Simulation summary

1. Nb1 S3 Se1 W1 in P2₁/m, #11, nanosheet, 1L nanosheet: r²SCAN+D3(BJ) enthalpy of formation -1.0 eV atom⁻¹